Calculated properties

- SnMgLi2Se4 (Pc): DFT-r2SCAN m_e* 0.38 m₀
- Ca2BiF (P4/nmm): r2SCAN+D3(BJ)-ATM+SOC m_e* 0.87 m₀
- HfSiC2 (Pmc21): DFT-r2SCAN (remark: doubtful) m_e* 0.68 m₀
- Al5PAs4 (Imm2): DFT-PBEsol (remark: doubtful) m_e* 0.31 m₀